Bi₂Rh₂SeS (space group P2₁) | r²SCAN+SOC | V/N: 20.5 Å³ per atom
MgSrBaSb₂ (space group Cmc2₁) | r2SCAN | V/N: 36.0 Å³ per atom